Computed values

Within r²SCAN+SOC, monoclinic Rh3Pt7(100) [#12] (13.7 Å film) (remark: doubtful: it includes the strain energy of another functional's geometry) is found to have a surface energy of 2.3 J/m2.
Within PET-OMat-S (machine-learned potential), W substituting for Si in hexagonal diamond Si [P63/mmc] (1 in 36) is found to have a substitution energy of 3.8 eV.